r2SCAN gives MnCoRhZn in F-43m a wavelength (dip in reflectance) of 480 nm and a reflectance (dip in reflectance) of 52 %. r2SCAN predicts that ScZn₂Sn₂ in Cmcm has a wavelength (dip in reflectance) of 680 nm and a reflectance (dip in reflectance) of 62 %. r2SCAN gives LiCa₂Al in Fm3̄m a wavelength (dip in reflectance) of 630 nm and a reflectance (dip in reflectance) of 39 %. r2SCAN gives Zr6CoBi2 in P-62m a wavelength (dip in reflectance) of 450 nm and a reflectance (dip in reflectance) of 44 %. r2SCAN predicts that Sc₄MgRh₂Zn in R3̄m has a wavelength (dip in reflectance) of 530 nm and a reflectance (dip in reflectance) of 36 %. r2SCAN+rVV10 predicts that Y₅SiBi₄ in I4/m has a wavelength (dip in reflectance) of 520 nm and a reflectance (dip in reflectance) of 33 %. r2SCAN predicts that Pd3Cu3B in Fd-3m has a wavelength (dip in reflectance) of 640 nm and a reflectance (dip in reflectance) of 57 %. r2SCAN gives Ba₅Mg₄Ag in P4/mmm a wavelength (dip in reflectance) of 740 nm and a reflectance (dip in reflectance) of 40 %. r2SCAN gives Nb₃AsTe₃ in P6₃/m a wavelength (dip in reflectance) of 450 nm and a reflectance (dip in reflectance) of 35 %. r2SCAN gives Ba₃Cu₂Zn in P4/mmm a wavelength (dip in reflectance) of 600 nm and a reflectance (dip in reflectance) of 29 %. r2SCAN predicts that Sc3HfNi4 in I4/mmm has a wavelength (dip in reflectance) of 570 nm and a reflectance (dip in reflectance) of 34 %. r2SCAN gives Sc4RuIr3 in I4/mmm a wavelength (dip in reflectance) of 430 nm and a reflectance (dip in reflectance) of 35 %. r2SCAN predicts that BaCu₄As₃ in P4/mmm has a wavelength (dip in reflectance) of 480 nm and a reflectance (dip in reflectance) of 18 %. r2SCAN predicts that BaAuZn2Ga in I4mm has a wavelength (dip in reflectance) of 720 nm and a reflectance (dip in reflectance) of 61 %. r2SCAN+U predicts that Pa₃PuO₈ in Pm3̄m has a wavelength (dip in reflectance) of 510 nm and a reflectance (dip in reflectance) of 10 %. r2SCAN+rVV10 gives LaPdBi in P6₃/mmc a wavelength (dip in reflectance) of 460 nm and a reflectance (dip in reflectance) of 42 %. r2SCAN gives CaCd₄ in Immm a wavelength (dip in reflectance) of 430 nm and a reflectance (dip in reflectance) of 60 %. r2SCAN predicts that Zr₄AuZnC₂ in P6̄m2 has a wavelength (dip in reflectance) of 600 nm and a reflectance (dip in reflectance) of 33 %. r2SCAN predicts that BaMgPtAg in R3m has a wavelength (dip in reflectance) of 460 nm and a reflectance (dip in reflectance) of 40 %. r2SCAN gives Co₂Zn in I4/mmm a wavelength (dip in reflectance) of 630 nm and a reflectance (dip in reflectance) of 56 %. r2SCAN gives CaMg in Pm3̄m a wavelength (dip in reflectance) of 410 nm and a reflectance (dip in reflectance) of 55 %. r2SCAN gives Chevrel-phase ErMo₆Se₈ a wavelength (dip in reflectance) of 400 nm and a reflectance (dip in reflectance) of 41 %. r2SCAN gives CaAuSb in P6₃/mmc a wavelength (dip in reflectance) of 460 nm and a reflectance (dip in reflectance) of 47 %. r2SCAN predicts that Hf₃Zn₂Ga₂ in Immm has a wavelength (dip in reflectance) of 390 nm and a reflectance (dip in reflectance) of 40 %. r2SCAN gives HfZr₃Sb₄ in R3 a wavelength (dip in reflectance) of 410 nm and a reflectance (dip in reflectance) of 42 %. r2SCAN predicts that Hf₂RuZn in P4/mmm has a wavelength (dip in reflectance) of 400 nm and a reflectance (dip in reflectance) of 45 %. r2SCAN gives La₄Zn₃In in R3̄m a wavelength (dip in reflectance) of 400 nm and a reflectance (dip in reflectance) of 50 %. r2SCAN predicts that PrPdSn in P6̄2m has a wavelength (dip in reflectance) of 520 nm and a reflectance (dip in reflectance) of 46 %. r2SCAN predicts that HfMoN₂ in Pnma has a wavelength (dip in reflectance) of 720 nm and a reflectance (dip in reflectance) of 39 %. r2SCAN gives Sr₃Ag₂Au₄ in C2/m a wavelength (dip in reflectance) of 690 nm and a reflectance (dip in reflectance) of 48 %. r2SCAN predicts that HfB12 in Fm-3m has a wavelength (dip in reflectance) of 570 nm and a reflectance (dip in reflectance) of 16 %. r2SCAN gives BaY2Ga6 in P6/mmm a wavelength (dip in reflectance) of 510 nm and a reflectance (dip in reflectance) of 39 %.